compound & space group & method & electronic density of states near the Fermi level (within about 0.2 eV) [states/eV per atom] & avg. Fermi velocity v$_F$ [10⁵ m/s] \\
\hline
Hf3Ru & Immm & DFT (PBEsol) & 0.875 & 3.435 \\